[HSE06] monoclinic hafnium dioxide, point defect Au_{Hf}, relaxed off-site Au, interstitial–vacancy-like configuration, defect charge -3: on-site force constant of Au along the softest direction = 4.5 eV/Å², middle eigenvalue of the on-site force-constant matrix of Au = 7.4 eV/Å², Au self-force constant along the stiffest principal axis = 34.0 eV/Å²
[r2SCAN] gallium(III) nitride, point defect Au_{Ga}, in the q = -2 charge state: on-site force constant of Au along the softest direction = 3.5 eV/Å², middle eigenvalue of the on-site force-constant matrix of Au = 4.1 eV/Å², Au self-force constant along the stiffest principal axis = 12.7 eV/Å²